crystal & space group & case & functional & remark & result \\
\hline
AgSe₂NbO₇ & Cmcm & Te dopant on a Se site, site fraction 1/8 & HSE06+D3(BJ) & doubtful: it includes the strain energy of another functional's geometry & substitution energy -0.70 eV \\
LaPd₄Zn & Cmmm & neutral Pd-site vacancy (8-fold site), 36-atom supercell, referenced to the pure elements & PET-OMat-S (machine-learned potential) & - & formation energy 1.55 eV \\
Ga₂BN₂As & Imm2 & - & SevenNet-0 (machine-learned potential) & - & polycrystalline shear modulus in the Voigt-Reuss-Hill approximation 23.02 GPa; polycrystalline Young's modulus (Hill) 64.33 GPa; Poisson's ratio (Voigt–Reuss–Hill average) 0.397; longitudinal sound speed in the polycrystalline material 4.954 km/s; aggregate shear-wave velocity VS 2.047 km/s; θD from elastic constants 295.1 K \\
ZnSiAsP & I212121 & - & DFT-LDA & - & formation energy referenced to the I4̄2d phases of ZnSiP₂ and ZnSiAs₂ 7.540 meV per atom \\
Tl₂PbZrS₄ & C2/c & Br dopant on a S site (1-fold site), x_Br = 12.5% & r2SCAN meta-GGA & - & unit-cell parameter a 16.22 Å; b 8.295 Å; c-axis lattice parameter 6.749 Å; mean nearest-neighbor distance dNN of the dopant site 2.902 Å; relative change in volume per atom 3.773 % \\
(100) Sn₃O₄ surface & Pbam & 14.6-Å-thick slab & DFT (PBEsol) & - & mean distance to the closest neighbouring atom 2.109 Å; film thickness (nucleus to nucleus) 12.92 Å; smallest interatomic separation 2.046 Å \\
SrPtIn4 & P21/m & neutral Pt vacancy, 24-atom cell, from the pure elements & r2SCAN meta-GGA & doubtful: it includes the strain energy of another functional's geometry & formation energy 2.13 eV \\
NbW₄S₅Se₅ & Cm & nanosheet, 2 monolayers & r²SCAN+D3(BJ) & - & mean distance to the closest neighbouring atom 2.444 Å; thickness t measured between outermost atomic centres 9.882 Å; mean interlayer distance 6.306 Å \\
Ba₄Fe₃PbO₁₂ & Im3̄m & - & DFT (PBEsol) & doubtful & spin polarization near the Fermi level -39.50 % \\
RbScS₂ & - & film with its surfaces parallel to the (112̄0) planes, ~10 Å thick, outermost Rb replaced by Cs & HSE06 hybrid DFT & - & theoretical lowest direct bandgap 2.752 eV \\
ScTi₂Co₃ & P4/mmm & - & SevenNet-0 (machine-learned potential) & - & bulk modulus B0 142 GPa \\
MgZn2-type TiZn₂ & - & Ga dopant on a Zn site (12-fold site), site fraction 1/24 & BLYP & doubtful & M_tot per cell 12.76 μ_B \\